DFT results

crystal & symmetry & system & functional & remark & average electron effective mass [m0] & experiment \\
\hline
CdZnS2 & P3m1 & under uniaxial strain of +1.5% in the [1-100] direction & GGA-PBE & - & 0.14 & - \\
Al2AsSb & R3m & - & GGA-PBEsol & - & 0.11 & - \\
Al2NP & P-6m2 & - & RPBE & - & 0.17 & - \\
Li7TaO6 & R3 & +1% biaxial strain in the (0001) plane & GGA-PBEsol & doubtful: the differences between the cells may be largely numerical noise or rounding & 2.40 & - \\
Ga2AlP2Sb & Imm2 & - & GGA-PBEsol & - & 0.16 & - \\
K2AgAlCl6 & Fm-3m & +1.6% biaxial strain in the (001) plane, other dimensions held & GLLB-SC & - & 0.36 & - \\
Sn2Pt2S7Se & Cm & under uniaxial strain of +1.5% in the [100] direction & PBE+D3(BJ) & - & 0.48 & - \\
HfSi3C4 & P3m1 & - & LDA & - & 0.40 & - \\
Ga3ScO6 & R3 & - & GGA-PBE & - & 0.31 & - \\
GaBP2 & P-4m2 & - & GGA-PBE & - & 0.26 & - \\
MgZn6O7 & Imm2 & +2% biaxial strain parallel to (001) & PBE+D3(BJ) & - & 0.18 & - \\
hexagonal CrSi2 & - & under uniaxial strain of -2.4% in the [0001] direction & r²SCAN & - & 0.91 & unstrained CrSi2 (C40, P6222): electron mass = 20.2 m_e (density-of-states) \\
W4SSe7 & P3m1 & - & PBE+D3(BJ) & - & 0.50 & - \\
Na2TiMoO6 & R3 & -1.5% biaxial strain parallel to (0001) & GGA-PBEsol & doubtful & 1.19 & - \\
rutile-type CaBr2 & - & under uniaxial strain of -1% in the [110] direction & GGA-PBEsol & - & 0.75 & - \\
AlBN2 & Amm2 & under an applied pressure of 1.5 GPa & r²SCAN & - & 0.45 & - \\
ZnPtO3 & Cmcm & under an applied pressure of 2 GPa & GGA-PBE & - & 0.99 & - \\
Ge3Si3N8 & R-3m & +1% biaxial strain parallel to (0001) & GGA-PBE & - & 0.33 & - \\
PbAl2ZrO6 & R32 & - & r²SCAN & - & 1.34 & - \\
ZnSnO3 & R32 & - & GGA-PBEsol & - & 0.18 & - \\
ZrTiO4 & P21/c & - & GGA-PBEsol & - & 0.92 & - \\
2H-WSSe & P63mc & - & GFN1-xTB (tight binding) & - & 0.63 & - \\
InSc3O6 & Pm & - & GGA-PBE & - & 0.53 & - \\
BaSrTi2O6 & P4mm & -1.5% biaxial strain parallel to (001) & AM05 & - & 0.56 & - \\
matlockite-type SrFBr & P4/nmm & sheared by +1.8% between the [001] and [110] axes & PBE+D3+SOC & - & 0.52 & - \\
CdZn5S3Se3 & P3m1 & - & optB88-vdW & - & 0.11 & - \\
CaPbZrTiO6 & Pm & +3% biaxial strain parallel to (010) & GGA-PBEsol & doubtful & 1.13 & - \\
Hf2TiVO8 & P2/m & - & rSCAN & doubtful & 2.40 & - \\
CuPb3O4 & Fmm2 & - & r2SCAN+rVV10 & doubtful & 1.29 & - \\
Y3ReO8 & Cmcm & - & GGA-PBE & - & 1.87 & - \\
LiZnP & F-43m & - & SCAN & doubtful: the result may have an error that comes from the set-up or the analysis & 0.32 & - \\
LaLuO3 & P3m1 & - & PW91 & doubtful & 1.21 & - \\